Calculated properties

With rev-vdW-DF2//r2SCAN+rVV10, we obtain for the etch step *Ga + *AsH + HF(g) + NH3(g) → *Ga-F + *AsH-H + NH3(g) (HF splitting its H-F bond over Ga and AsH, with NH3 as the proton's relay) on GaAs(110):OH,H (one OH per top Ga, one H per top As) (surface unit cell of 1.35 nm²) (remark: not checked against measurements; other bonds change too; the surface is metastable, as it has a lower form) a reverse barrier (from the adsorbed products) of 0.41 eV.